[r²SCAN+rVV10] MgAgSb (magnesium silver antimonide) in I4̄m2, substitutional S on the Sb site (S_Sb), (001)-oriented, in-plane biaxial strain of +1.2%, 1 of 8 sites doped (remark: doubtful: it includes the strain energy of another functional's geometry): substitution energy = 0.12 eV
[PBE] InGaScSb3 in I4mm, Hg substituting for In, 1 in 5: substitution energy = 0.37 eV